Calculated properties

AlZnFe4 (No. 63) was studied in r2SCAN, where its net spin moment equals 1.7 μB per atom.
Within r2SCAN, PtAlRhO6 (P-31c) is found to have a net spin moment of 0.2 μB per atom.
Mn4MgO8 (No. 166) was studied in r2SCAN+U, where its net spin moment equals 0.0 μB per atom.
Within r2SCAN+U, Ta2CuBa3O9 (No. 12) is found to have a net spin moment of 0.0 μB per atom.
BaY3B4O12 (No. 155) was studied in r2SCAN, where its net spin moment equals 0.1 μB per atom.
CrRh7 (Fm-3m) was studied in r2SCAN, where its net spin moment equals 0.2 μB per atom.
Within r2SCAN, Rh2ZrGa (Fm-3m) is found to have a net spin moment of 0.1 μB per atom.
MgNi7 (Fm-3m) was studied in r2SCAN, where its net spin moment equals 0.5 μB per atom.
Within r2SCAN, V5Ir4Pd (P4/mmm) is found to have a net spin moment of 0.0 μB per atom.
K2MnO6H6 (No. 148) was studied in r2SCAN+U, where its net spin moment equals 0.0 μB per atom.
Ba3ZnPu2O9 (P-3m1) was studied in r2SCAN, where its net spin moment equals 0.0 μB per atom.
NiCoMg2Ge2 (No. 72) was studied in r2SCAN, where its net spin moment equals 0.0 μB per atom.
Within r2SCAN+U, FeMg30BaO32 (No. 123) is found to have a net spin moment of 0.1 μB per atom.
Within r2SCAN+rVV10, UTl2NaSe4 (No. 10) is found to have a net spin moment of 0.0 μB per atom.
Rb2AmBr6 (C2/m) was studied in r2SCAN+rVV10, where its net spin moment equals 0.6 μB per atom.
PuRbCs2O5 (No. 71) was studied in r2SCAN+U, where its net spin moment equals 0.0 μB per atom.